Calculated properties

r2SCAN predicts that La₂Rh₃GeSi₄ (space group P-4m2) has a formation energy per atom of -0.9 eV/atom. r2SCAN gives Sc₅Pd₂Au (space group I4/mcm) a formation energy per atom of -0.7 eV/atom.